| Formula | Space group | System | Theory | Surface energy γ [J/m2] |
|---|---|---|---|---|
| HfO2 | P42/nmc | (100) surface, 9.0 Å film | PBE | 1.4 |